gallium(III) arsenide (GaAs), vanadium substitutional on gallium, charge 0, spin 1, about Td symmetry, nucleus: As with 4 Ga at 2.45 to 2.46 Å, 6.18 Å from the atom with the most spin, mean of 12 alike by PBEsol on HSE06 geometries (remark: the isotropic part lacks core polarization; in a test radical the isotropic part was over 25% off the all-electron value) => ⁷⁵As isotropic hyperfine coupling constant a_iso 0.79 MHz, axial hyperfine interaction parameter b for ⁷⁵As (where A∥ = a + 2b) -0.60 MHz